Q: What does r2SCAN, for the best-conducting or the mean polarisation give for CrB-type VB [Cmcm] (remark: above a zero of ε1 at 0.94 eV that is too damped to count)?
A: The energy of the lowest plasmon for the best-conducting or the mean polarisation is 12.03 eV.

Q: What does r2SCAN, for the best-conducting or the mean polarisation give for Ta₆RhAu [Pm-3] (remark: above a zero of ε1 at 0.73 eV that is too damped to count)?
A: The energy of the lowest plasmon for the best-conducting or the mean polarisation is 18.41 eV.

Task: estimate the r2SCAN, for the best-conducting or the mean polarisation result for LaPdCd [P-62m] (remark: above a zero of ε1 at 2.36 eV that is too damped to count).
Answer: energy of the lowest plasmon for the best-conducting or the mean polarisation 10.43 eV

Q: What does r2SCAN, for the best-conducting or the mean polarisation give for LiNd2S3 [C2/m]?
A: The energy of the lowest plasmon for the best-conducting or the mean polarisation is 1.57 eV.

Task: estimate the r2SCAN, for the best-conducting or the mean polarisation result for TbAl2 [Fd-3m] (remark: above a zero of ε1 at 0.83 eV that is too damped to count).
Answer: energy of the lowest plasmon for the best-conducting or the mean polarisation 14.66 eV

Task: estimate the r2SCAN, for the best-conducting or the mean polarisation result for TiVGeC [P6₃mc] (remark: above a zero of ε1 at 0.66 eV that is too damped to count).
Answer: energy of the lowest plasmon for the best-conducting or the mean polarisation 18.58 eV

Task: estimate the r2SCAN, for the best-conducting or the mean polarisation result for Cu5Ge [P-62m] (remark: above a zero of ε1 at 4.59 eV that is too damped to count).
Answer: energy of the lowest plasmon for the best-conducting or the mean polarisation 14.39 eV

Task: estimate the r2SCAN, for the best-conducting or the mean polarisation result for Ti₆MoCo₅ [Immm] (remark: above a zero of ε1 at 0.90 eV that is too damped to count).
Answer: energy of the lowest plasmon for the best-conducting or the mean polarisation 15.38 eV

Task: estimate the r2SCAN, for the best-conducting or the mean polarisation result for Ca₉Bi₃N₂ [P-3m1] (remark: above a zero of ε1 at 0.92 eV that is too damped to count).
Answer: energy of the lowest plasmon for the best-conducting or the mean polarisation 12.06 eV

Q: What does PBEsol, for the best-conducting or the mean polarisation give for AlNb₃N₄ [Pm-3m] (wavelength: 800, thickness: 10) (remark: above a zero of ε1 at 3.32 eV that is too damped to count)?
A: The energy of the lowest plasmon for the best-conducting or the mean polarisation is 20.52 eV.

Task: estimate the r2SCAN, for the best-conducting or the mean polarisation result for Th₄Ge₃S [R-3m] (remark: above a zero of ε1 at 1.02 eV that is too damped to count).
Answer: energy of the lowest plasmon for the best-conducting or the mean polarisation 14.95 eV

Task: estimate the r2SCAN, for the best-conducting or the mean polarisation result for BaGaBi₂ [C2/c] (remark: above a zero of ε1 at 0.94 eV that is too damped to count).
Answer: energy of the lowest plasmon for the best-conducting or the mean polarisation 10.70 eV

Q: What does r2SCAN, for the best-conducting or the mean polarisation give for Nb₈V [I4/mmm] (remark: above a zero of ε1 at 4.11 eV that is too damped to count)?
A: The energy of the lowest plasmon for the best-conducting or the mean polarisation is 10.64 eV.

Task: estimate the r2SCAN+rVV10, for the best-conducting or the mean polarisation result for Hf3C2O [C2/m] (remark: above a zero of ε1 at 2.56 eV that is too damped to count).
Answer: energy of the lowest plasmon for the best-conducting or the mean polarisation 19.80 eV

Task: estimate the r2SCAN, for the best-conducting or the mean polarisation result for LaReN3 [R-3c].
Answer: energy of the lowest plasmon for the best-conducting or the mean polarisation 1.34 eV

Q: What does PBEsol, for the best-conducting or the mean polarisation give for HoNiCu₄ [P-6m2] (wavelength: 555, thickness: 200) (remark: above a zero of ε1 at 7.04 eV that is too damped to count)?
A: The energy of the lowest plasmon for the best-conducting or the mean polarisation is 12.68 eV.

Q: What does r2SCAN, for the best-conducting or the mean polarisation give for Heusler Co₂HfAl (remark: above a zero of ε1 at 1.19 eV that is too damped to count)?
A: The energy of the lowest plasmon for the best-conducting or the mean polarisation is 16.86 eV.

Q: What does r2SCAN, for the best-conducting or the mean polarisation give for Pd₅SbP [P4/mmm] (remark: above a zero of ε1 at 1.43 eV that is too damped to count)?
A: The energy of the lowest plasmon for the best-conducting or the mean polarisation is 16.72 eV.

Q: What does r2SCAN+rVV10, for the best-conducting or the mean polarisation give for Ba₅In₄Bi₅ [P4nc]?
A: The energy of the lowest plasmon for the best-conducting or the mean polarisation is 10.14 eV.

Task: estimate the r2SCAN, for the best-conducting or the mean polarisation result for ScHf₂N₃ [C2/m].
Answer: energy of the lowest plasmon for the best-conducting or the mean polarisation 2.84 eV

Q: What does PBEsol, for the best-conducting or the mean polarisation give for CrB-type LaGa (wavelength: 633, thickness: 10) (remark: above a zero of ε1 at 0.25 eV that is too damped to count)?
A: The energy of the lowest plasmon for the best-conducting or the mean polarisation is 12.08 eV.

Task: estimate the r2SCAN, for the best-conducting or the mean polarisation result for Nb3Si [I-4] (remark: above a zero of ε1 at 0.43 eV that is too damped to count).
Answer: energy of the lowest plasmon for the best-conducting or the mean polarisation 19.94 eV

Task: estimate the r2SCAN+rVV10, for the best-conducting or the mean polarisation result for HfMoTc [Cmcm] (remark: above a zero of ε1 at 1.17 eV that is too damped to count).
Answer: energy of the lowest plasmon for the best-conducting or the mean polarisation 11.02 eV

Task: estimate the r2SCAN, for the best-conducting or the mean polarisation result for SrPd₅ [P6/mmm] (remark: above a zero of ε1 at 0.96 eV that is too damped to count).
Answer: energy of the lowest plasmon for the best-conducting or the mean polarisation 7.68 eV

Task: estimate the r2SCAN, for the best-conducting or the mean polarisation result for TiVC₂ [R-3m] (remark: above a zero of ε1 at 1.18 eV that is too damped to count).
Answer: energy of the lowest plasmon for the best-conducting or the mean polarisation 12.48 eV

Q: What does PBEsol, for the best-conducting or the mean polarisation give for NbVInC [P-3m1] (wavelength: 633, thickness: 10) (remark: above a zero of ε1 at 0.80 eV that is too damped to count)?
A: The energy of the lowest plasmon for the best-conducting or the mean polarisation is 16.89 eV.

Task: estimate the r2SCAN, for the best-conducting or the mean polarisation result for Ho₄Ir₇Ge₆ [Im-3m] (remark: above a zero of ε1 at 0.62 eV that is too damped to count).
Answer: energy of the lowest plasmon for the best-conducting or the mean polarisation 17.75 eV

Q: What does r2SCAN, for the best-conducting or the mean polarisation give for PrGa [Cmcm] (remark: above a zero of ε1 at 0.71 eV that is too damped to count)?
A: The energy of the lowest plasmon for the best-conducting or the mean polarisation is 12.66 eV.

Task: estimate the r2SCAN, for the best-conducting or the mean polarisation result for La2YC6 [C2/m].
Answer: energy of the lowest plasmon for the best-conducting or the mean polarisation 2.91 eV

Task: estimate the r2SCAN+rVV10, for the best-conducting or the mean polarisation result for Y₄CBi₂ [I4/mmm] (remark: above a zero of ε1 at 1.72 eV that is too damped to count).
Answer: energy of the lowest plasmon for the best-conducting or the mean polarisation 14.72 eV

Q: What does r2SCAN, for the best-conducting or the mean polarisation give for Hf₃B₄ [Immm] (remark: above a zero of ε1 at 1.56 eV that is too damped to count)?
A: The energy of the lowest plasmon for the best-conducting or the mean polarisation is 21.63 eV.

Task: estimate the r2SCAN, for the best-conducting or the mean polarisation result for TaCuAl [Amm2] (remark: above a zero of ε1 at 3.14 eV that is too damped to count).
Answer: energy of the lowest plasmon for the best-conducting or the mean polarisation 18.62 eV